Relaxed structures from a DFT study of the reaction N-H* + Mn(EtCp)2 → N-Mn(EtCp)* + EtCpH (first ligand exchange) on β-Si3N4(0001) with 6.0 NH2 and 6.0 NH per nm²

They can include metastable forms and reference structures, such as a clean host or a free molecule. Learned potentials proposed many of the starting structures, and made any amorphous part.

A slab (C7H53MnN69Si45, net moment 5 μB), relaxed in r2SCAN+rVV10 with the first 60 atoms held:
175
Lattice="13.1581 0 0 -6.5791 11.3953 0 0 0 30" pbc="T T F"
H 10.907 0.976 6
H 6.859 1.361 6
H 1.971 1.461 6
H 4.328 4.775 6
H 0.28 5.159 6
H 8.55 5.26 6
H -2.251 8.573 6
H 6.859 8.958 6
H 1.971 9.058 6
H 4.546 1.866 6.36
H -0.657 2.727 6.36
H 9.269 3.005 6.359
H -2.033 5.664 6.36
H 5.922 6.525 6.36
H 2.689 6.803 6.359
H 4.546 9.463 6.36
H -0.657 10.323 6.36
H -3.89 10.602 6.359
N 8.772 0 7.197
Si 10.487 0.212 7.197
Si 7.731 1.379 7.197
Si 1.52 2.207 7.197
N -0.203 2.392 7.197
N 4.609 2.426 7.197
N 8.752 2.779 7.197
N 2.193 3.798 7.197
Si 3.908 4.011 7.197
Si 1.152 5.177 7.197
Si 8.099 6.006 7.197
N -1.97 6.225 7.197
N 6.376 6.191 7.197
N 2.173 6.577 7.197
N -4.386 7.597 7.197
Si -2.672 7.809 7.197
Si 7.731 8.975 7.197
Si 1.52 9.804 7.197
N -0.203 9.989 7.197
N 4.609 10.023 7.197
N -4.406 10.375 7.197
N 4.386 0 8.649
N 10.985 1.02 8.649
N 1.97 1.372 8.649
N 6.783 1.406 8.649
Si 5.059 1.591 8.649
Si -1.152 2.42 8.649
Si 9.251 3.586 8.649
N -2.193 3.799 8.649
N 4.406 4.818 8.649
N 0.203 5.205 8.649
N 8.549 5.171 8.649
Si -1.52 5.389 8.649
Si 5.427 6.218 8.649
Si 2.672 7.384 8.649
N 4.386 7.597 8.649
N -2.173 8.617 8.649
N 1.97 8.969 8.649
N 6.782 9.003 8.649
Si 5.059 9.188 8.649
Si -1.152 10.017 8.649
Si -3.908 11.183 8.649
N 8.767 0.002 10.122
Si 10.488 0.207 10.103
Si 7.738 1.396 10.099
Si 1.505 2.207 10.103
N -0.218 2.394 10.096
N 4.609 2.409 10.092
N 8.76 2.796 10.097
N 2.19 3.798 10.129
Si 3.909 3.996 10.099
Si 1.156 5.187 10.104
Si 8.088 6.006 10.103
N -1.96 6.213 10.095
N 6.362 6.186 10.094
N 2.178 6.589 10.093
N -4.382 7.597 10.13
Si -2.661 7.798 10.104
Si 7.742 8.985 10.1
Si 1.507 9.807 10.095
N -0.219 9.984 10.102
N 4.61 10.01 10.091
N -4.396 10.389 10.097
N 10.973 1.019 11.547
N 6.788 1.433 11.546
N 1.968 8.972 11.545
Si 5.073 9.17 11.536
N 1.956 1.379 11.558
Si 5.069 1.588 11.555
Si -1.166 2.406 11.558
Si 9.252 3.606 11.56
N 4.405 4.796 11.554
N 0.214 5.223 11.558
N 8.53 5.177 11.559
Si -1.504 5.389 11.56
Si 5.416 6.195 11.551
Si 2.668 7.39 11.554
N 4.387 7.582 11.642
N -2.167 8.598 11.565
N 6.795 8.998 11.552
Si -1.153 9.996 11.574
Si -3.909 11.201 11.558
N -2.19 3.803 11.651
N -2.185 11.388 11.663
N -0.172 2.386 12.946
N 4.545 2.452 12.933
N 8.753 2.742 12.948
N 6.419 6.207 12.937
N -2.021 6.255 12.941
N 2.167 6.532 12.946
N 4.556 10.05 12.891
N -4.415 10.327 12.937
Si 10.515 0.248 13.04
Si 7.718 1.386 13.003
Si 1.524 2.206 13.025
Si 3.882 4.024 13.015
Si 1.131 5.167 13.029
Si 8.114 6.001 13.026
Si -2.691 7.823 13.027
Si 7.723 8.962 13.013
Si 1.566 9.831 12.986
N -0.138 9.988 12.971
N 8.772 0.028 13.118
N 2.179 3.801 13.181
N 8.76 7.594 13.186
H 4.115 1.818 13.608
H 9.502 2.669 13.638
H -2.424 5.617 13.627
H 2.922 6.456 13.626
H 6.037 6.83 13.643
H -3.664 10.282 13.626
H -0.453 10.712 13.622
H -0.546 2.989 13.675
H 4.753 9.557 13.75
N 6.695 1.29 14.389
N 2.108 1.387 14.432
N 4.328 4.927 14.426
N 0.134 5.092 14.435
N 8.673 5.184 14.436
H 2.918 8.532 14.424
N -2.27 8.735 14.431
H 5.999 2.018 14.476
N 6.734 8.96 14.451
N 2.111 9.137 14.527
H 1.796 0.439 14.582
N 10.779 0.875 14.582
H 8.394 4.228 14.599
H 5.316 5.069 14.578
H -0.527 5.839 14.591
H -1.302 8.983 14.57
H 6.391 9.865 14.753
H 11.711 1.145 14.867
H 1.402 8.556 14.966
H 7.193 8.512 15.234
H 7.163 1.133 15.274
H 2.053 1.929 15.283
H 3.88 4.597 15.271
H 0.617 4.84 15.286
H 8.701 5.722 15.29
H -2.713 8.442 15.29
Mn 2.881 11.136 15.62
H 10.26 3.115 16.076
C 10.343 3.349 17.139
H 0.298 10.818 17.205
H 7.867 1.925 17.257
H -2.078 4.147 17.257
C 8.43 1.019 17.437
C 1.325 11.091 17.405
H 9.381 3.737 17.483
H 11.743 1.782 17.603
C 2.378 10.206 17.734
C 9.797 0.958 17.794
H 2.307 9.13 17.81
C 10.749 2.108 17.928
C 3.544 10.985 17.958
H 4.519 10.602 18.228
H 10.856 2.372 18.988

A slab (C7H53MnN69Si45, net moment 1 μB), relaxed in r2SCAN+rVV10 with the first 60 atoms held:
175
Lattice="13.1581 0 0 -6.5791 11.3953 0 0 0 30" pbc="T T F"
H 10.907 0.976 6
H 6.859 1.361 6
H 1.971 1.461 6
H 4.328 4.775 6
H 0.28 5.159 6
H 8.55 5.26 6
H -2.251 8.573 6
H 6.859 8.958 6
H 1.971 9.058 6
H 4.546 1.866 6.36
H -0.657 2.727 6.36
H 9.269 3.005 6.359
H -2.033 5.664 6.36
H 5.922 6.525 6.36
H 2.689 6.803 6.359
H 4.546 9.463 6.36
H -0.657 10.323 6.36
H -3.89 10.602 6.359
N 8.772 0 7.197
Si 10.487 0.212 7.197
Si 7.731 1.379 7.197
Si 1.52 2.207 7.197
N -0.203 2.392 7.197
N 4.609 2.426 7.197
N 8.752 2.779 7.197
N 2.193 3.798 7.197
Si 3.908 4.011 7.197
Si 1.152 5.177 7.197
Si 8.099 6.006 7.197
N -1.97 6.225 7.197
N 6.376 6.191 7.197
N 2.173 6.577 7.197
N -4.386 7.597 7.197
Si -2.672 7.809 7.197
Si 7.731 8.975 7.197
Si 1.52 9.804 7.197
N -0.203 9.989 7.197
N 4.609 10.023 7.197
N -4.406 10.375 7.197
N 4.386 0 8.649
N 10.985 1.02 8.649
N 1.97 1.372 8.649
N 6.783 1.406 8.649
Si 5.059 1.591 8.649
Si -1.152 2.42 8.649
Si 9.251 3.586 8.649
N -2.193 3.799 8.649
N 4.406 4.818 8.649
N 0.203 5.205 8.649
N 8.549 5.171 8.649
Si -1.52 5.389 8.649
Si 5.427 6.218 8.649
Si 2.672 7.384 8.649
N 4.386 7.597 8.649
N -2.173 8.617 8.649
N 1.97 8.969 8.649
N 6.782 9.003 8.649
Si 5.059 9.188 8.649
Si -1.152 10.017 8.649
Si -3.908 11.183 8.649
N 8.764 0.003 10.124
Si 10.484 0.206 10.101
Si 7.737 1.398 10.098
Si 1.508 2.208 10.103
N -0.219 2.392 10.101
N 4.606 2.409 10.09
N 8.759 2.798 10.098
N 2.188 3.799 10.125
Si 3.906 3.996 10.097
Si 1.153 5.188 10.108
Si 8.088 6.007 10.102
N -1.96 6.21 10.098
N 6.362 6.185 10.095
N 2.173 6.592 10.094
N -4.38 7.597 10.129
Si -2.659 7.797 10.105
Si 7.744 8.985 10.099
Si 1.506 9.808 10.094
N -0.22 9.982 10.105
N 4.61 10.012 10.087
N -4.395 10.39 10.098
N 10.953 1.021 11.547
N 6.785 1.437 11.539
N 1.976 8.984 11.544
N 6.796 8.996 11.548
Si 5.075 9.164 11.526
N 1.964 1.383 11.557
Si 5.065 1.589 11.554
Si -1.175 2.4 11.554
Si 9.247 3.608 11.561
N 4.396 4.798 11.551
N 0.213 5.218 11.564
N 8.531 5.18 11.558
Si -1.502 5.386 11.564
Si 5.412 6.191 11.552
Si 2.665 7.395 11.553
N 4.385 7.58 11.639
N -2.166 8.596 11.568
Si -1.148 9.992 11.581
Si -3.907 11.201 11.56
N -2.193 3.8 11.658
N -2.181 11.386 11.67
N -0.176 2.34 12.941
N 4.54 2.462 12.925
N 6.414 6.198 12.939
N -2.031 6.25 12.944
N 2.147 6.549 12.942
N 4.555 10.047 12.87
N -4.421 10.331 12.939
Si 10.502 0.23 13.034
Si 7.696 1.401 13.007
Si 1.525 2.203 13.026
N 8.736 2.755 12.954
Si 3.869 4.029 13.013
Si 1.129 5.175 13.049
Si 8.109 6.003 13.024
Si -2.695 7.823 13.028
Si 7.717 8.965 13.013
Si 1.58 9.843 12.987
N -0.127 9.974 12.98
N 8.756 0.05 13.149
N 2.166 3.799 13.169
N 8.755 7.597 13.187
H 4.145 1.826 13.616
H 9.479 2.681 13.647
H -2.458 5.615 13.619
H 2.879 6.499 13.649
H 6.03 6.817 13.647
H -3.673 10.288 13.631
H -0.446 10.701 13.628
H 4.71 9.556 13.737
H -0.663 2.665 13.767
N 6.652 1.29 14.367
N 2.087 1.398 14.445
N 4.301 4.932 14.424
N 8.674 5.188 14.439
H 3.024 8.555 14.358
N -2.271 8.734 14.433
N 6.724 8.949 14.445
H 5.999 2.042 14.526
N 0.263 5.242 14.528
N 2.25 9.196 14.504
H 1.786 0.452 14.622
N 10.765 0.785 14.595
H 8.368 4.24 14.601
H 5.282 5.059 14.624
H -0.546 5.843 14.574
H -1.296 8.958 14.571
H 6.333 9.836 14.74
H 11.697 0.91 14.967
H 1.567 8.66 15.031
H 0.12 4.397 15.057
H 7.123 0.996 15.212
H 7.19 8.52 15.234
H 2.114 1.954 15.287
H 3.782 4.681 15.254
H 8.665 5.736 15.288
H -2.708 8.426 15.289
Mn 2.816 11.104 15.562
H 10.422 3.019 15.921
H 8.078 1.866 16.923
H 0.237 10.85 16.924
C 10.616 3.1 16.991
C 8.54 0.901 17.074
H 11.909 1.378 17.136
H -1.727 3.812 17.145
C 1.296 11.024 17.051
C 9.916 0.688 17.391
H 2.127 8.978 17.383
C 2.283 10.047 17.366
H 9.727 3.515 17.472
C 10.97 1.737 17.572
C 3.527 10.685 17.565
H 4.463 10.199 17.8
H 11.166 1.839 18.647

A slab (C7H53MnN69Si45, net moment 5 μB), relaxed in r2SCAN+rVV10 with the first 60 atoms held:
175
Lattice="13.1581 0 0 -6.5791 11.3953 0 0 0 30" pbc="T T F"
H 10.907 0.976 6
H 6.859 1.361 6
H 1.971 1.461 6
H 4.328 4.775 6
H 0.28 5.159 6
H 8.55 5.26 6
H -2.251 8.573 6
H 6.859 8.958 6
H 1.971 9.058 6
H 4.546 1.866 6.36
H -0.657 2.727 6.36
H 9.269 3.005 6.359
H -2.033 5.664 6.36
H 5.922 6.525 6.36
H 2.689 6.803 6.359
H 4.546 9.463 6.36
H -0.657 10.323 6.36
H -3.89 10.602 6.359
N 8.772 0 7.197
Si 10.487 0.212 7.197
Si 7.731 1.379 7.197
Si 1.52 2.207 7.197
N -0.203 2.392 7.197
N 4.609 2.426 7.197
N 8.752 2.779 7.197
N 2.193 3.798 7.197
Si 3.908 4.011 7.197
Si 1.152 5.177 7.197
Si 8.099 6.006 7.197
N -1.97 6.225 7.197
N 6.376 6.191 7.197
N 2.173 6.577 7.197
N -4.386 7.597 7.197
Si -2.672 7.809 7.197
Si 7.731 8.975 7.197
Si 1.52 9.804 7.197
N -0.203 9.989 7.197
N 4.609 10.023 7.197
N -4.406 10.375 7.197
N 4.386 0 8.649
N 10.985 1.02 8.649
N 1.97 1.372 8.649
N 6.783 1.406 8.649
Si 5.059 1.591 8.649
Si -1.152 2.42 8.649
Si 9.251 3.586 8.649
N -2.193 3.799 8.649
N 4.406 4.818 8.649
N 0.203 5.205 8.649
N 8.549 5.171 8.649
Si -1.52 5.389 8.649
Si 5.427 6.218 8.649
Si 2.672 7.384 8.649
N 4.386 7.597 8.649
N -2.173 8.617 8.649
N 1.97 8.969 8.649
N 6.782 9.003 8.649
Si 5.059 9.188 8.649
Si -1.152 10.017 8.649
Si -3.908 11.183 8.649
N 8.767 0.002 10.121
Si 10.488 0.207 10.103
Si 7.738 1.396 10.098
Si 1.505 2.207 10.103
N -0.218 2.394 10.096
N 4.609 2.41 10.092
N 8.76 2.796 10.097
N 2.19 3.798 10.129
Si 3.909 3.996 10.099
Si 1.156 5.187 10.103
Si 8.088 6.006 10.103
N -1.96 6.213 10.095
N 6.362 6.186 10.094
N 2.178 6.589 10.093
N -4.382 7.597 10.13
Si -2.661 7.798 10.104
Si 7.742 8.985 10.1
Si 1.507 9.808 10.095
N -0.219 9.984 10.102
N 4.61 10.01 10.092
N -4.396 10.389 10.097
N 10.973 1.019 11.547
N 6.788 1.433 11.546
N 1.969 8.973 11.545
Si 5.074 9.17 11.536
N 1.956 1.379 11.558
Si 5.069 1.588 11.555
Si -1.166 2.406 11.558
Si 9.252 3.606 11.56
N 4.405 4.796 11.554
N 0.214 5.222 11.558
N 8.531 5.177 11.558
Si -1.504 5.389 11.56
Si 5.416 6.195 11.551
Si 2.667 7.391 11.554
N 4.387 7.582 11.642
N -2.167 8.598 11.565
N 6.795 8.998 11.552
Si -1.153 9.996 11.574
Si -3.909 11.201 11.558
N -2.19 3.803 11.651
N -2.185 11.389 11.664
N -0.171 2.385 12.947
N 4.545 2.452 12.934
N 8.752 2.743 12.948
N 6.419 6.206 12.937
N -2.02 6.255 12.942
N 2.165 6.532 12.945
N 4.557 10.05 12.892
N -4.415 10.328 12.937
Si 10.516 0.247 13.041
Si 7.718 1.385 13.003
Si 1.524 2.207 13.025
Si 3.882 4.025 13.015
Si 1.131 5.167 13.028
Si 8.115 6.001 13.026
Si -2.69 7.823 13.027
Si 7.724 8.962 13.013
Si 1.567 9.83 12.986
N -0.137 9.987 12.971
N 8.773 0.027 13.118
N 2.178 3.801 13.18
N 8.761 7.595 13.185
H 4.115 1.819 13.608
H 9.501 2.67 13.638
H -2.422 5.617 13.627
H 2.919 6.461 13.628
H 6.036 6.828 13.644
H -3.664 10.282 13.626
H -0.453 10.71 13.623
H -0.546 2.989 13.675
H 4.764 9.561 13.751
N 6.694 1.288 14.388
N 2.109 1.388 14.432
N 4.326 4.928 14.426
N 0.135 5.093 14.435
N 8.674 5.185 14.436
H 2.931 8.547 14.424
N -2.27 8.734 14.432
H 5.997 2.015 14.475
N 6.735 8.961 14.451
N 2.112 9.138 14.527
H 1.797 0.44 14.583
N 10.779 0.874 14.582
H 8.395 4.23 14.601
H 5.314 5.068 14.583
H -0.526 5.839 14.592
H -1.302 8.98 14.574
H 6.4 9.866 14.758
H 11.711 1.144 14.869
H 1.412 8.543 14.96
H 7.191 8.506 15.232
H 7.16 1.13 15.273
H 2.055 1.93 15.283
H 3.872 4.604 15.27
H 0.617 4.839 15.286
H 8.706 5.724 15.288
H -2.716 8.443 15.29
Mn 2.874 11.147 15.624
H 10.245 3.101 16.061
C 10.282 3.36 17.122
H -2.164 4.178 17.25
H 0.309 10.759 17.201
H 7.811 1.89 17.268
C 8.398 0.999 17.443
H 9.298 3.732 17.419
C 1.328 11.057 17.406
H 11.698 1.836 17.674
C 2.403 10.198 17.736
C 9.765 0.971 17.807
H 2.358 9.121 17.808
C 10.685 2.146 17.953
C 3.547 11.007 17.968
H 4.53 10.65 18.241
H 10.744 2.435 19.009

A slab (C7H53MnN69Si45, net moment 1 μB), relaxed in r2SCAN+rVV10 with the first 60 atoms held:
175
Lattice="13.1581 0 0 -6.5791 11.3953 0 0 0 30" pbc="T T F"
H 10.907 0.976 6
H 6.859 1.361 6
H 1.971 1.461 6
H 4.328 4.775 6
H 0.28 5.159 6
H 8.55 5.26 6
H -2.251 8.573 6
H 6.859 8.958 6
H 1.971 9.058 6
H 4.546 1.866 6.36
H -0.657 2.727 6.36
H 9.269 3.005 6.359
H -2.033 5.664 6.36
H 5.922 6.525 6.36
H 2.689 6.803 6.359
H 4.546 9.463 6.36
H -0.657 10.323 6.36
H -3.89 10.602 6.359
N 8.772 0 7.197
Si 10.487 0.212 7.197
Si 7.731 1.379 7.197
Si 1.52 2.207 7.197
N -0.203 2.392 7.197
N 4.609 2.426 7.197
N 8.752 2.779 7.197
N 2.193 3.798 7.197
Si 3.908 4.011 7.197
Si 1.152 5.177 7.197
Si 8.099 6.006 7.197
N -1.97 6.225 7.197
N 6.376 6.191 7.197
N 2.173 6.577 7.197
N -4.386 7.597 7.197
Si -2.672 7.809 7.197
Si 7.731 8.975 7.197
Si 1.52 9.804 7.197
N -0.203 9.989 7.197
N 4.609 10.023 7.197
N -4.406 10.375 7.197
N 4.386 0 8.649
N 10.985 1.02 8.649
N 1.97 1.372 8.649
N 6.783 1.406 8.649
Si 5.059 1.591 8.649
Si -1.152 2.42 8.649
Si 9.251 3.586 8.649
N -2.193 3.799 8.649
N 4.406 4.818 8.649
N 0.203 5.205 8.649
N 8.549 5.171 8.649
Si -1.52 5.389 8.649
Si 5.427 6.218 8.649
Si 2.672 7.384 8.649
N 4.386 7.597 8.649
N -2.173 8.617 8.649
N 1.97 8.969 8.649
N 6.782 9.003 8.649
Si 5.059 9.188 8.649
Si -1.152 10.017 8.649
Si -3.908 11.183 8.649
N 8.767 0.003 10.123
Si 10.488 0.207 10.104
Si 7.738 1.397 10.098
Si 1.504 2.206 10.104
N -0.22 2.392 10.099
N 4.606 2.409 10.091
N 8.761 2.797 10.098
N 2.188 3.798 10.129
Si 3.907 3.996 10.098
Si 1.155 5.187 10.104
Si 8.088 6.007 10.101
N -1.961 6.212 10.096
N 6.362 6.185 10.094
N 2.176 6.59 10.094
N -4.381 7.597 10.129
Si -2.66 7.798 10.105
Si 7.744 8.985 10.099
Si 1.507 9.808 10.094
N -0.219 9.983 10.104
N 4.611 10.011 10.088
N -4.395 10.39 10.097
N 6.787 1.438 11.54
N 1.971 8.978 11.544
N 6.796 8.997 11.548
Si 5.075 9.166 11.528
N 10.966 1.018 11.552
N 1.956 1.379 11.559
Si 5.068 1.588 11.555
Si -1.169 2.402 11.562
Si 9.25 3.607 11.562
N 4.4 4.797 11.552
N 0.212 5.222 11.559
N 8.531 5.179 11.557
Si -1.506 5.388 11.561
Si 5.414 6.193 11.55
Si 2.665 7.393 11.555
N 4.385 7.58 11.64
N -2.167 8.597 11.566
Si -1.148 9.993 11.579
Si -3.906 11.201 11.56
N -2.191 3.801 11.655
N -2.181 11.386 11.668
N 4.544 2.457 12.929
N 6.416 6.206 12.937
N -2.023 6.255 12.942
N 2.159 6.539 12.949
N 4.555 10.047 12.874
N -4.417 10.329 12.938
Si 10.5 0.231 13.039
Si 7.704 1.399 13.004
Si 1.522 2.204 13.027
N -0.178 2.373 12.954
N 8.741 2.754 12.954
Si 3.877 4.024 13.013
Si 1.127 5.169 13.03
Si 8.112 6.005 13.022
Si -2.693 7.823 13.027
Si 7.719 8.965 13.013
Si 1.578 9.842 12.984
N -0.13 9.975 12.979
N 8.757 0.044 13.128
N 2.173 3.802 13.18
N 8.757 7.598 13.185
H 4.14 1.822 13.617
H 9.484 2.683 13.649
H -2.425 5.618 13.629
H 2.913 6.463 13.631
H 6.042 6.843 13.635
H -3.668 10.284 13.629
H -0.447 10.705 13.624
H -0.55 2.977 13.684
H 4.702 9.553 13.742
N 6.675 1.284 14.377
N 2.107 1.388 14.436
N 4.32 4.929 14.424
N 0.13 5.093 14.437
N 8.672 5.192 14.436
H 3.009 8.558 14.365
N -2.271 8.733 14.433
N 6.726 8.949 14.445
N 2.23 9.192 14.504
H 1.787 0.443 14.587
N 10.742 0.777 14.608
H 6.021 2.032 14.551
H 8.383 4.239 14.595
H 5.308 5.081 14.573
H -0.523 5.847 14.593
H -1.302 8.974 14.573
H 6.328 9.834 14.735
H 11.65 1.026 14.974
H 1.542 8.65 15.017
H 7.152 0.976 15.217
H 7.197 8.528 15.236
H 2.044 1.934 15.284
H 3.875 4.599 15.27
H 0.618 4.845 15.285
H 8.658 5.736 15.287
H -2.717 8.44 15.29
Mn 2.842 11.113 15.604
H 10.578 2.969 16.026
H 8.105 2.743 16.447
C 10.135 3.234 16.987
H 9.956 4.311 16.997
H 6.877 0.243 17.149
C 7.934 0.02 17.215
C 8.999 0.974 17.226
C 8.838 2.466 17.214
H 1.351 9.204 17.339
C 10.222 0.234 17.4
C 1.909 10.13 17.366
H 11.214 0.654 17.474
C 3.321 10.239 17.469
H 4.017 9.425 17.602
H 10.861 3.013 17.772
H 8.399 2.776 18.171

A slab (C7H53MnN69Si45, net moment 3 μB), relaxed in r2SCAN+rVV10 with the first 60 atoms held:
175
Lattice="13.1581 0 0 -6.5791 11.3953 0 0 0 30" pbc="T T F"
H 10.907 0.976 6
H 6.859 1.361 6
H 1.971 1.461 6
H 4.328 4.775 6
H 0.28 5.159 6
H 8.55 5.26 6
H -2.251 8.573 6
H 6.859 8.958 6
H 1.971 9.058 6
H 4.546 1.866 6.36
H -0.657 2.727 6.36
H 9.269 3.005 6.359
H -2.033 5.664 6.36
H 5.922 6.525 6.36
H 2.689 6.803 6.359
H 4.546 9.463 6.36
H -0.657 10.323 6.36
H -3.89 10.602 6.359
N 8.772 0 7.197
Si 10.487 0.212 7.197
Si 7.731 1.379 7.197
Si 1.52 2.207 7.197
N -0.203 2.392 7.197
N 4.609 2.426 7.197
N 8.752 2.779 7.197
N 2.193 3.798 7.197
Si 3.908 4.011 7.197
Si 1.152 5.177 7.197
Si 8.099 6.006 7.197
N -1.97 6.225 7.197
N 6.376 6.191 7.197
N 2.173 6.577 7.197
N -4.386 7.597 7.197
Si -2.672 7.809 7.197
Si 7.731 8.975 7.197
Si 1.52 9.804 7.197
N -0.203 9.989 7.197
N 4.609 10.023 7.197
N -4.406 10.375 7.197
N 4.386 0 8.649
N 10.985 1.02 8.649
N 1.97 1.372 8.649
N 6.783 1.406 8.649
Si 5.059 1.591 8.649
Si -1.152 2.42 8.649
Si 9.251 3.586 8.649
N -2.193 3.799 8.649
N 4.406 4.818 8.649
N 0.203 5.205 8.649
N 8.549 5.171 8.649
Si -1.52 5.389 8.649
Si 5.427 6.218 8.649
Si 2.672 7.384 8.649
N 4.386 7.597 8.649
N -2.173 8.617 8.649
N 1.97 8.969 8.649
N 6.782 9.003 8.649
Si 5.059 9.188 8.649
Si -1.152 10.017 8.649
Si -3.908 11.183 8.649
N 8.768 0.002 10.1
Si 10.487 0.208 10.104
Si 7.739 1.395 10.096
Si 1.505 2.207 10.104
N -0.219 2.394 10.099
N 4.602 2.408 10.092
N 8.762 2.796 10.098
N 2.188 3.798 10.129
Si 3.907 3.996 10.098
Si 1.155 5.187 10.104
Si 8.089 6.007 10.101
N -1.959 6.213 10.096
N 6.362 6.184 10.093
N 2.18 6.586 10.093
N -4.382 7.598 10.127
Si -2.662 7.798 10.104
Si 7.742 8.986 10.1
Si 1.508 9.809 10.09
N -0.219 9.985 10.104
N 4.61 10.011 10.091
N -4.396 10.391 10.098
N 6.782 1.442 11.537
N 1.966 8.966 11.539
Si 5.075 9.167 11.534
N 10.974 1.019 11.555
N 1.957 1.382 11.56
Si 5.067 1.591 11.556
Si -1.165 2.404 11.563
Si 9.253 3.608 11.561
N 4.403 4.795 11.555
N 0.216 5.225 11.561
N 8.535 5.181 11.555
Si -1.503 5.389 11.561
Si 5.416 6.192 11.551
Si 2.668 7.388 11.554
N 4.387 7.58 11.641
N -2.169 8.599 11.564
N 6.795 8.998 11.551
Si -1.153 9.995 11.576
Si -3.909 11.202 11.561
N -2.188 3.803 11.656
N -2.184 11.389 11.668
N 4.566 2.454 12.944
N 6.418 6.203 12.937
N -2.019 6.257 12.943
N 4.555 10.047 12.885
N -4.42 10.331 12.94
N 8.757 0.039 13.001
Si 10.479 0.229 13.031
Si 7.716 1.391 12.99
Si 1.525 2.206 13.029
N -0.176 2.374 12.959
N 8.738 2.758 12.952
Si 3.887 4.02 13.017
Si 1.135 5.171 13.031
Si 8.114 6.004 13.02
N 2.165 6.546 12.959
Si -2.693 7.825 13.025
Si 7.719 8.965 13.016
Si 1.569 9.858 12.956
N -0.138 9.972 12.977
N 2.181 3.803 13.18
N 8.759 7.597 13.182
H 4.161 1.82 13.631
H -2.423 5.62 13.628
H 2.935 6.448 13.621
H 6.048 6.845 13.633
H -3.673 10.29 13.632
H -0.446 10.701 13.626
H 9.472 2.693 13.655
H -0.546 2.983 13.686
H 4.708 9.555 13.755
N 6.751 1.238 14.415
N 2.114 1.391 14.436
N 4.323 4.932 14.426
N 0.135 5.093 14.437
N 8.676 5.195 14.436
H 2.925 8.55 14.411
N -2.274 8.735 14.432
N 6.734 8.929 14.45
N 2.189 9.242 14.527
H 1.786 0.449 14.597
N 10.684 0.773 14.623
H 6.104 1.981 14.632
H 8.377 4.247 14.611
H 5.311 5.087 14.577
H -0.521 5.845 14.589
H -1.305 8.977 14.572
H 6.305 9.792 14.763
H 11.623 0.981 14.944
H 1.463 8.75 15.042
H 7.31 0.972 15.222
H 7.196 8.489 15.233
H 2.068 1.942 15.282
H 3.878 4.604 15.273
H 0.625 4.851 15.287
H 8.684 5.748 15.281
H -2.72 8.442 15.289
Mn 3.075 10.863 15.71
H 9.803 2.84 16.11
C 9.535 3.064 17.144
H 7.6 2.107 17.174
H 9.098 4.063 17.191
H 2.25 8.68 17.488
C 2.57 9.711 17.536
H 0.618 10.817 17.502
C 1.699 10.846 17.544
C 10.43 0.187 17.569
C 9.057 0.614 17.588
H 11.281 0.85 17.564
C 3.915 10.154 17.591
C 8.562 2.024 17.69
H 10.457 3.084 17.728
H 4.799 9.545 17.697
H 8.355 2.245 18.745
